DFT results

| formula | system | method | remark | net spin moment (charge state -1) [μB] | largest Hirshfeld spin of one atom, on Si (charge state -1) [μB] |
|---|---|---|---|---|---|
| C vacancy with added 2 H near the interface of SiO2 on the polar faces of 4H-SiC | 3.8 Å into the 4H-SiC from interface 1, the Si face, (0001), of 4H-SiC against SiO2 | HSE06 hybrid DFT | one site in one model | 1 | 0.17 |